the reaction N2O* → NO* + N* on Ru(0001) precovered with 5.9 CH3 per nm², 1.02 nm² cell by rev-vdW-DF2 → d(N–N) at the saddle point for the bond being cleaved 1.71 Å, modulus of the imaginary harmonic frequency of the transition structure on a rigid slab 283 cm^-1, q_Bader(ads) at the TS -1.26 e, E_ZPE(TS) − E_ZPE(IS) -0.02 eV